Computed values

Task: estimate the PBE0-D3(BJ) result for the gas-phase reaction ScCl3(OMe2) → ScCl3 + Me2O.
Answer: interatomic distance from scandium to the oxygen atom of the leaving ligand in the reactant 2.130 angstrom, total Wiberg-Mayer bond index to the leaving ligand 0.36, relaxed bond force constant k_relaxed for the bond that dissociates 121 N/m, q_Bader(LG), reactant (LG = leaving group) 0.08 e and electronic dissociation energy with fragments kept at their geometries in the reactant 158 kJ mol⁻¹